Calculated properties

compound & case & functional & remark & vacuum level (VL) offset of the +P face with respect to the −P face [eV] \\
\hline
freestanding Hf0.5Zr0.5O2 membrane with (001) faces and 3 cation layers, derived from the polar oIII polymorph (Pca2_1) & polar axis c, Hf and Zr in alternate planes, with 1 × (OH⁻ added on the positive face and H⁺ added on the negative face) per 26 Å² cell & LDA on r2SCAN+rVV10 geometries & not checked against measurements; sensitive to the arrangement of H & -0.22 \\